First-principles data

compound & symmetry & case & theory & result \\
\hline
Bi1 S2 Sb3 Te4 & Cm & neutral Te vacancy defect (site 4 of 4), relative to the pure elements, supercell of 30 atoms & PET-OMat-S+D3(BJ) (machine-learned potential) & energy of formation 1.84 eV \\
Au1 In1 Mn1 Zr1 & P4mm & - & GGA-PBE & average volume per atom 19.2 Å³ per atom \\